Computed values

Cd1 Cu1 La2 (Amm2, No. 38) by HSE -> average volume per atom 28.2 Å3/atom
TiIrRhCd (I-4m2), on the lattice of TiIrRhIn by r²SCAN -> avg. NN distance rNN 2.741 Å, ⟨d⟩ from the Cd site to its 12 NNs 2.822 Å
Co3N (P6322), -0.75% biaxial strain in the (11-20) plane by HISS (remark: doubtful: the cell isn't fully relaxed) -> calculated energy band gap 0.00 eV
Cu1 Pt2 Zn1 (Pmm2, No. 25) by r²SCAN -> calculated energy band gap 0.00 eV
Au2 Nb3 (I4/mmm, No. 139), +1.2% biaxial strain parallel to (001) by r²SCAN -> lowest zone-center optical phonon frequency (negative if imaginary) 90.34 cm^-1
Ga6AlAsSb6 (Imm2), +1% uniaxial strain along [100] by GGA-PBEsol -> lowest zone-center optical phonon frequency (negative if imaginary) 38.42 cm^-1
C1 Ge3 Pb2 (Cm, No. 8), P = 2 GPa by GGA-PBEsol -> DOS near EF (about ±0.2 eV) 0.140 states/eV per atom
Hf2 Se2 Te4 Zr1 (P3m1, No. 156), +1.6% axial strain along [11-20] at fixed cross-section by r²SCAN+D3(BJ) (remark: without LO-TO splitting) -> maximum zone-center phonon frequency (no LO-TO splitting) 235 cm^-1